low-density amorphous InGaZnO₄ (5.53 g/cm³), O atom (bonded to 2 In, 1 Ga and 1 Zn; 3.91 Å from the defect) at an O vacancy (charge 0; the missing O was bonded to 1 In, 1 Ga and 2 Zn; nearest metals In at 1.9 Å, Zn at 2.0 Å, Zn at 2.2 Å, Ga at 2.3 Å and Zn at 3.6 Å); DFT-r2SCAN (remark: such values missed their lab check; a learned potential made the glass); quadrupole coupling C_Q of ¹⁷O -3.63 MHz; field-gradient asymmetry η 0.63